Computed values

According to diffusion Monte Carlo on cohesion (with LDA's fixed nodes), B3 BeTe has a cohesive energy by diffusion Monte Carlo of 3.40 eV per atom. When it is measured, the cohesive energy is 661 kJ/mol (heats of formation).
According to diffusion Monte Carlo on cohesion (with LDA's fixed nodes), sulvanite Cu3VS4 has a cohesive energy by diffusion Monte Carlo of 3.72 eV per atom.
According to diffusion Monte Carlo on cohesion (with LDA's fixed nodes), Ba2SbI in Fm-3m, #225 has a cohesive energy by diffusion Monte Carlo of 3.53 eV per atom.
At the diffusion Monte Carlo on cohesion (with LDA's fixed nodes) level, SrCaSi in Pnma, #62 shows a cohesive energy by diffusion Monte Carlo of 3.21 eV per atom.
According to diffusion Monte Carlo on cohesion (with LDA's fixed nodes), (C3H10N)(BF4) in P2_1/m, #11 has a cohesive energy by diffusion Monte Carlo of 4.27 eV per atom.
At the diffusion Monte Carlo on cohesion (with LDA's fixed nodes) level, orthorhombic I shows a cohesive energy by diffusion Monte Carlo of 1.28 eV per atom. When it is measured, the cohesive energy is 1.11 eV per atom (orthorhombic).
According to diffusion Monte Carlo on cohesion (with LDA's fixed nodes), MgH2 in Pn-3m, #224 has a cohesive energy by diffusion Monte Carlo of 2.20 eV per atom. When MgH2 (P42/mnm) is measured, the cohesive energy is 2.27 eV per atom.
At the diffusion Monte Carlo on cohesion (with LDA's fixed nodes) level, T2-MgAl2C2 in P-3m1, #164 shows a cohesive energy by diffusion Monte Carlo of 4.95 eV per atom.
At the diffusion Monte Carlo on cohesion (with LDA's fixed nodes) level, Ba6Mg7H26 in Immm shows a cohesive energy by diffusion Monte Carlo of 2.66 eV per atom.
According to diffusion Monte Carlo on cohesion (with LDA's fixed nodes), CsIO3 in R3m, #160 has a cohesive energy by diffusion Monte Carlo of 2.99 eV per atom.
At the diffusion Monte Carlo on cohesion (with LDA's fixed nodes) level, PbSb2O6-type CaSb2O6 in P-31m shows a cohesive energy by diffusion Monte Carlo of 4.83 eV per atom.
According to diffusion Monte Carlo on cohesion (with LDA's fixed nodes), β-TeO3 has a cohesive energy by diffusion Monte Carlo of 3.22 eV per atom.